DFT results

Crystal & Case & Functional & Remark & Energy change on moving the solute from a substitutional site in bulk TiSi$_{2}$ to the segregation site [eV] \\
\hline
Si-site Sb at the (113) twin boundary in the C54 phase of TiSi$_{2}$ & substituting on the most compressed Si site, one solute atom per 0.72 nm², with a the shortest axis and c the longest & DFT (r2SCAN) & not checked against measurements & 0.53 \\